Calculations on a freestanding (010)-oriented antipolar Pbca Hf0.5Zr0.5O2 thin film with a thickness of 6 cation layers (orientation given for a 10.0 Å × 5.2 Å × 5.1 Å cell, alternating hafnium and zirconium planes, biaxial strain ε = +1.5%, bare surfaces) with r2SCAN+rVV10 (remark: not checked against measurements) yield a layer-averaged bond length for cation layer 1 (layer 1 at the face with the higher vacuum level) of 2.055 Å, a layer-averaged bond length for cation layer 2 (layer 1 at the face with the higher vacuum level) of 2.146 Å, a layer-averaged bond length for cation layer 3 (layer 1 at the face with the higher vacuum level) of 2.152 Å, a layer-averaged bond length for cation layer 4 (layer 1 at the face with the higher vacuum level) of 2.152 Å, a layer-averaged bond length for cation layer 5 (layer 1 at the face with the higher vacuum level) of 2.142 Å and a layer-averaged bond length for cation layer 6 (layer 1 at the face with the higher vacuum level) of 2.063 Å.

With r2SCAN+rVV10, we obtain for a free-standing HfO2 slab (parent phase: polar orthorhombic Pca21, orientation: (011), cation layers: 6) (polar axis [001], positive face: F⁻ added, negative face: O → F, 1 each per 37 Å²) (remark: not checked against measurements) an average bond length in cation layer 1 from the positive polar surface of 2.067 Å, an average bond length in cation layer 2 from the positive polar surface of 2.125 Å, an average bond length in cation layer 3 from the positive polar surface of 2.133 Å, an average bond length in cation layer 4 from the positive polar surface of 2.130 Å, an average bond length in cation layer 5 from the positive polar surface of 2.134 Å and an average bond length in cation layer 6 from the positive polar surface of 2.072 Å.